{"compound": "bare Mo(110)", "system": "reaction C6H9* + H2O → hexyne + OH* at a full inhibitor layer of 3-hexyne (bound by hexyne → C6H9* + ½ H2; 3.3 per nm²), 1.54 nm² cell, gas at 10 Pa", "method": "transition-state theory on optB88-vdW//r²SCAN+rVV10", "remark": "r2SCAN+rVV10 missed its lab check on layers' densities and losses", "Arrhenius Ea of the reaction from the adsorbed state at 250 °C [eV]": 0.36, "log10 k_fwd (k_fwd in s⁻¹, adsorbed reactant) at 250 °C": 9.8, "lg(k_rev/s⁻¹), T = 250 °C": 4.2, "Arrhenius activation energy for desorption of the gaseous product at 250 °C [eV]": 1.88, "log10(k_des/s⁻¹) of the gaseous product at 250 °C": 1.9, "log10 of the reactive sticking coefficient at 250 °C": -5.9}
{"compound": "the reactant complex of the gas-phase reaction Ru(chd)(CO)2 + Si(OH)(NH2)3 → RuH(OSi(NH2)3)(chd)(CO)2", "system": "singlet; second reactant: a molecular model of a silanol on nitride; surface modeled: silicon nitride; chd: 1,3-cyclohexadiene", "method": "ωB97X-D3(BJ)", "r_H–O (bond cleaved in the reaction) [angstrom]": 0.97, "Mayer bond order for the hydrogen–oxygen bond that undergoes cleavage in the reaction": 0.89, "r(Ru–H) for the bond made in the reaction [angstrom]": 2.88, "Mayer bond order of the new Ru–H bond made by the reaction": 0.00, "r(Ru–O) for the bond made in the reaction [angstrom]": 3.51, "Mayer bond order of the new Ru–O bond made by the reaction": 0.00}
{"compound": "an adlayer of CH3C on Si/Ti-terminated C54-TiSi2(131) (axes a < b < c)", "system": "1.11 nm² cell", "method": "optB88-vdW//rev-vdW-DF2", "remark": "not checked against measurements", "integral formation energy per adsorbate at 8.1 nm⁻², CH4(g)/H2(g) references [eV]": 1.61, "integral formation energy per adsorbate at 9.0 nm⁻², CH4(g)/H2(g) references [eV]": 1.81, "integral formation energy per adsorbate at 10.0 nm⁻², CH4(g)/H2(g) references [eV]": 1.99}
{"compound": "gas-phase dissociation SiH3CH2SiH2Me → SiH2Me + CH2SiH3", "system": "parent molecule: 1,3-disilabutane", "method": "B2GP-PLYP-D3(BJ)//ωB97X-D3(BJ)", "remark": "not checked against measurements", "energy required to break the bond at T = 0 K [eV]": 3.74}
{"compound": "amorphous Al2O3 surface with an OH density of 7.2 nm⁻²", "system": "bis(tert-butylimido)bis(dimethylamido)molybdenum adsorbed on a full inhibitor layer of ethanol (bound by EtOH + OH* → C2H5O* + H2O; 5.4 per nm²), less one molecule per cell,, 1.11 nm² cell, gas at 10 Pa", "method": "transition-state theory on ωB97M-V//r²SCAN+rVV10", "remark": "not checked against measurements; crowded by its periodic images; one patch of a glass that a learned potential made; the slab has a lower form; with estimated vibrations", "log10 of the equilibrium fractional coverage by the intact molecule at 250 °C, ignoring reactions": -5.4}
{"compound": "EI fragmentation ZnCl(OH) + e⁻ → [OH]⁺ + ZnCl + 2e⁻ (gas phase)", "method": "ωB97M-V//ωB97X-D3(BJ)", "remark": "not checked against measurements", "minimum energy thermochemically required for the reaction at 0 K [eV]": 17.10}
{"compound": "glassy In2O3", "system": "O atom (bonded to 4 In; 3.57 Å from the defect) at interstitial H (charge -1; as H on metal; nearest metals In at 1.9 Å, In at 2.0 Å, In at 2.9 Å, In at 3.0 Å and In at 3.2 Å)", "method": "r²SCAN", "remark": "not checked against measurements; a learned potential made the glass; usually not the lowest form at this charge; without the cell's charged background, about 0.2 eV higher per unit of positive charge; with the core hole its sign may differ", "O 1s binding energy shift in the initial-state approximation, relative to the O mean in the pristine film [eV]": 0.15, "initial-state chemical shift of the O 1s XPS binding energy from the same atom's defect-free value [eV]": -0.10}
{"compound": "germanium", "space_group": "Fd-3m, no. 227", "system": "in shear on (001) along [100], other stresses relaxed", "method": "RPBE", "true (Cauchy) shear stress when sheared by 1.4% [GPa]": 0.73, "true (Cauchy) shear stress when sheared by 3.5% [GPa]": 1.80, "true (Cauchy) shear stress when sheared by 7% [GPa]": 3.58, "true (Cauchy) shear stress when sheared by 10.5% [GPa]": 5.10, "true (Cauchy) shear stress when sheared by 14% [GPa]": 6.47, "true (Cauchy) shear stress when sheared by 17.5% [GPa]": 7.68}